Simulation summary

compound	symmetry	system	theory	remark	result
diamond cubic Si	Fd$\bar{3}$m, no. 227	(Al$_\text{Si}$–Fe$_\text{i}$) defect complex, charge 0, spin 3/2, about Cs symmetry, nucleus: Si with 3 Si at 2.34 to 2.35 Å, 1 Al at 2.47 Å and 1 Fe at 2.76 Å, 2.76 Å from the atom with the most spin, mean of 2 alike	DD-PBE0 on HSE06 geometries	the isotropic part lacks core polarization	²⁹Si isotropic hyperfine coupling constant -11.3 MHz; A$_{dip}$(²⁹Si) (A∥ = A$_{iso}$ + 2A_dip) -0.80 MHz
the gas-phase dissociative electron attachment e⁻ + InF3(PMe3) → InF3⁻ + PMe3	-	-	PBE0-D3(BJ)//ωB97X-D3(BJ)	not checked against measurements	thermodynamic energy threshold E$_{thr}$ at 0 K -0.79 eV
anatase TiO$_{2}$	I4$_{1}$/amd, no. 141	Ru$_\text{i}$ defect	r2SCAN with HSE06 band edges	a lower state may be missing; less sure for a partly filled d or f shell; an unsure finite-size correction; the host's gap is unsure; the guest may have taken a host atom's site	E(6+/5+) - E$_{VBM}$ 0.86 eV; E$_{CBM}$ - E(6+/5+) 2.77 eV; E(5+/4+) - E$_{VBM}$ 1.68 eV; E$_{CBM}$ - E(5+/4+) 1.96 eV; E(4+/3+) - E$_{VBM}$ 1.97 eV; E$_{CBM}$ - E(4+/3+) 1.66 eV
bare W(110) surface	-	reaction benzaldehyde → C7H5O* + H* (by C-H scission), 1.13 nm² cell, gas at 10 Pa	transition-state theory on optB88-vdW//r2SCAN+rVV10	r2SCAN+rVV10 missed its lab check on sticking probabilities; a lower path may exist; assumes that the H is carried off	log10 of the net turnover frequency in s⁻¹ at 150 °C, neglecting competing reactions 4.4; log10 of the net turnover frequency in s⁻¹ at 250 °C, neglecting competing reactions 4.3; log10 of the net turnover frequency in s⁻¹ at 350 °C, neglecting competing reactions 4.3; log10 of the net turnover frequency in s⁻¹ at 450 °C, neglecting competing reactions 4.3
single Al adatom on the Al-terminated (001) surface of D0_22-Al$_{3}$Ta	-	ideal cut, lowest-energy termination	RPBE	the same calculation in r2SCAN missed its lab check on pure metals' adatoms; this ideal face wouldn't be stable in equilibrium	migration barrier 0.78 eV; migration barrier counted from the lowest metastable state on its path 0.67 eV
(0001)-cut slab of B4 (wurtzite, P63mc) GaN with 10 cationic layers and vacuum on both sides	-	bare	r2SCAN+rVV10	not checked against measurements; the relaxation didn't fully converge	distance between cation planes 7 and 8, counting from the positively polarised side 2.584 Å; distance between cation planes 8 and 9, counting from the positively polarised side 2.590 Å; distance between cation planes 9 and 10, counting from the positively polarised side 2.608 Å
freestanding HfO$_{2}$ membrane with (110) faces and 7 cation layers, derived from the cubic Fm-3m polymorph	-	bare, held to its symmetry	r2SCAN+rVV10	not checked against measurements; keeps its phase only while its symmetry is held	average bond length of 3-fold coordinated surface O 2.15 Å; mean Bader charge q$_{B}$ of μ_3-O at the surface -1.32 e
orthorhombic Mo$_{2}$C	-	r2SCAN structure, axes a < c < b	PBEsol	-	areal ballistic conductance for transport normal to the (001) plane 0.752 ×10¹⁵ S/m²; areal ballistic conductance for transport normal to the (100) plane 0.741 ×10¹⁵ S/m²; areal ballistic conductance for transport normal to the (010) plane 0.589 ×10¹⁵ S/m²; areal ballistic conductance for transport normal to the (110) plane 0.706 ×10¹⁵ S/m²; areal ballistic conductance for transport normal to the (101) plane 0.764 ×10¹⁵ S/m²; areal ballistic conductance for transport normal to the (011) plane 0.697 ×10¹⁵ S/m²
MoI$_{4}$(ads) → MoI$_{3}$(ads) + I(ads) on Si-terminated Mo$_{3}$Si(110)	-	-	rev-vdW-DF2	this method missed its lab check; it probably has a faster way to split	activation energy from the adsorbed reactant 0.27 eV; transition-state energy referenced to the vapour-phase reactant -3.78 eV
gas-phase ion-pair formation e⁻ + SiEt2 → SiEt⁺ + C2H5⁻ + e⁻	-	-	ωB97M-V//ωB97X-D3(BJ)	not checked against measurements	thermodynamic energy threshold E$_{thr}$ at 0 K 9.85 eV
calcium- and hafnium-codoped wurtzite GaN, with 8.33% and 8.33% of cation sites occupied, respectively	-	stress-free, one quasi-random Ga40Ca4Hf4N48 cell, uniform polarization reversal through the layered hexagonal structure	r2SCAN+rVV10	-	transition-state cell volume normalised by the number of cation sites 23.35 Å³; transition-state c/a ratio 1.372; theoretical electronic band gap (at the transition state) 1.63 eV
CsCl-type NiAl(110) / Ta-terminated rock-salt TaN(111) (7 atomic planes) / CsCl-type NiAl(110) junction	-	listed from the bottom up, matched at 8:11:8 surface cells, strained by up to 2.4%, each crystal's close-packed rows turned from the last one's by 8° then 8°	PBEsol + Landauer transport	the same calculation in r2SCAN missed its lab check on sharp joins of pure metals; an idealized interface	area-normalized resistance 2.58 fΩ m²; mean electron reflectivity 72.7 %; Landauer conductance per unit area 0.2820 ×10¹⁵ S/m²
pristine Cu(111)	-	Cl atom (bonded to Mo, and to Cu of the surface; one of 2 alike) of intact adsorbed MoOCl4, coverage 1.14 per nm²	RPBE ΔSCF on r2SCAN+rVV10 geometries	its lab check passed, but had no case like this; at best metastable, as a reacted form is lower	binding energy E$_{b}$ of the chlorine 2p3/2 level with respect to the Fermi energy after calibration to one experimental line 198.58 eV
wet-chemical oxidation of the Ge-Ge bond in a GeH(GeH$_{3}$)F-GeH$_{3}$ cluster representing germanium by aqueous PAA (peracetic acid)	-	3 further explicit waters, etchant at 1 mol/L, multistep oxidation	r2SCAN-D4/SMD//B3LYP-D4	this method missed its lab check; in ωB97M-V/SMD it lies below a neighboring minimum, so is no barrier from that side	G$_{rel}$ of the 1st TS (Ge–O formation with 2-fold H transfer, 25 °C, separated reactants as reference) 45.8 kJ/mol
rutile TiO$_{2}$ with 2 Ti replaced by Ga and 1 by Mo in a supercell of 8 formula units	-	lowest arrangement found, stress-free, space group Imm2, the ideal rutile cell's axes a ≤ b, single domain at 0 K and fixed strain	LDA	the same calculation in r2SCAN+rVV10 missed its lab check; the cell is polar, so this may be a frozen ferroelectric's response; undoped rutile TiO2 comes out much too soft	lowest principal static dielectric constant 30.4; second-largest principal static dielectric constant 65.3; highest principal value of the static permittivity tensor 144
NO adlayer on the Ni-terminated δ-Ni$_{2}$Si(100) surface (lattice parameters b < a < c)	-	1.05 nm² cell	r2SCAN+rVV10//rev-vdW-DF2	not checked against measurements; the surface itself rearranges; at best metastable in rev-vdW-DF2	average E$_{ads}$ at 15.3 adsorbates/nm², negative for exothermic adsorption -1.25 eV
unsupported 8-cation-layer (011) slab cleaved from ferroelectric o-Hf$_{0.5}$Zr$_{0.5}$O$_{2}$ (Pca21)	-	polar axis c, Hf and Zr in alternate planes, at +3% biaxial strain, with 1 × (OH⁻ added on the positive face and H⁺ added on the negative face) per 40 Å² cell	r2SCAN+rVV10	not checked against measurements	surface formation energy (mean of both faces, relative to the equally strained crystal and free H2O at 0 K) 1.41 J m⁻²; energy relative to the bulk monoclinic (P21/c) phase without strain and free H2O at 0 K 540.5 meV per cation; relative energy of the identically strained bulk counterpart (unstrained monoclinic P21/c bulk taken as zero) 103.9 meV per cation
regular Si-N bond near the interface of Si3N4 on Si(001)	-	0.5 Å into the Si from interface 1, total charge 0, reaction: Si-N + H2O → Si-OH + H-N	HISS	one path at one site in one model; the start is hardly a minimum; not checked against measurements	forward activation energy 0.06 eV; reaction energy ΔE$_{r}$ (E$_{FS}$ − E$_{IS}$) -0.78 eV
Lu-Ta co-doped m-HfO$_{2}$ (P21/c), 6.25 cat% Lu and 6.25 cat% Ta	-	stress-free, one quasi-random Hf28Lu2Ta2O64 cell	r²SCAN	not checked against measurements	smallest pseudocubic lattice constant 5.117 Å; intermediate pseudocubic lattice parameter 5.185 Å; longest edge of the pseudocubic cell 5.297 Å
an isolated pair of neutral B and Mo atoms	-	lowest electronic state found, head-on collision, by centre-of-mass energy	scalar-relativistic LDA	not checked against measurements	closest-approach distance at 1 eV 1.356 Å; closest-approach distance at 3 eV 1.301 Å; closest-approach distance at 10 eV 1.179 Å; closest-approach distance at 30 eV 1.004 Å; closest-approach distance at 100 eV 0.784 Å; closest-approach distance at 300 eV 0.576 Å
bare Ru(0001)	-	C atom (bonded to 3 H and C, and to Ru of the surface) of intact adsorbed acetylacetone (enol), coverage 0.99 per nm²	r2SCAN ΔSCF on r2SCAN+rVV10 geometries	not checked against measurements	core-level C 1s binding-energy shift (relative to C bonded to 3 H and C in gaseous Hacac, 1.50 Å from its heavy neighbour, after adding the adsorbate-free surface's work function) -0.82 eV; initial-state part of the C 1s shift (relative to C bonded to 3 H and C in gaseous Hacac, 1.50 Å from its heavy neighbour, after adding the adsorbate-free surface's work function) 2.14 eV; final-state (screening) part of the C 1s shift (relative to C bonded to 3 H and C in gaseous Hacac, 1.50 Å from its heavy neighbour, after adding the adsorbate-free surface's work function) -2.96 eV
gaseous Ti(N(CH3)2)2Cl2	-	10 Pa in 100 Pa of N2	unimolecular rate theory on ωB97M(2)//PBE0-D3(BJ)	the same calculation in ωB97M-V missed its lab check on main-group rates	base-10 logarithm of the total one-step unimolecular dissociation rate in s⁻¹ at 100 °C -11.9; base-10 logarithm of the total one-step unimolecular dissociation rate in s⁻¹ at 200 °C -5.4; base-10 logarithm of the total one-step unimolecular dissociation rate in s⁻¹ at 300 °C -2.3; base-10 logarithm of the total one-step unimolecular dissociation rate in s⁻¹ at 400 °C 0.0; decomposition temperature at a total one-step unimolecular rate of 0.01 s⁻¹ 310 °C
orthorhombic HfSi$_{2}$	Cmcm, no. 63	0.2 at.% excess Si	PBEsol + transition-state theory with r2SCAN vibrations	the same calculation in r2SCAN missed its lab check on diffusion in compounds; a lower path may exist	activation energy for net-transport (non-tracer) diffusion of Si along the c axis at 300 °C 1.59 eV; log10 D_Si (cm²/s) at 100 °C, ∥ c, net transport, not tracer -23.7; log10 D_Si (cm²/s) at 300 °C, ∥ c, net transport, not tracer -16.2; log10 D_Si (cm²/s) at 400 °C, ∥ c, net transport, not tracer -14.1
amorphous multicomponent oxide with In, Ga and Zn cations in a mole ratio of 5:1:3	-	In atom (neighbours O at 2.11, 2.20, 2.22, 2.25 and 2.32 Å; H at 1.89 Å; nearest metal In at 3.12 Å; 1.89 Å from the defect) at an O vacancy holding two H (charge +2; as one H on metal and a hydroxyl; the missing O was bonded to 3 In and 1 Zn; nearest metals In at 2.0 Å, In at 2.5 Å, In at 2.6 Å, Zn at 2.6 Å and In at 3.6 Å)	r²SCAN	not checked against measurements; a learned potential made the glass; without the cell's charged background, about 0.2 eV higher per unit of positive charge; with the core hole its sign may differ	initial-state indium 1s core-electron binding energy minus its mean value in the film without defects 0.22 eV; initial-state contribution to the In 1s binding energy shift, referenced to the same atom with no defect present 0.30 eV